First-principles data

According to LAK on r2SCAN geometries, an O atom (bonded to 1 In, 1 Ga and 2 Zn; 3.14 Å from the defect) at an O vacancy holding one H (charge -1; as H on metal; the missing O was bonded to 2 In and 1 Zn; nearest metals Zn at 1.7 Å, In at 1.7 Å, In at 2.3 Å, Zn at 3.2 Å and In at 3.3 Å) in low-density amorphous structure of InGaZnO4 at 5.53 grams per cubic centimetre (remark: such values missed their lab check; a learned potential made the glass; metals trap two of the electrons, and in HSE06 such forms are almost never as stable as charge +1; the sign means little, as η is near 1) has a nuclear quadrupole coupling constant C_Q of ¹⁷O of 3.91 MHz.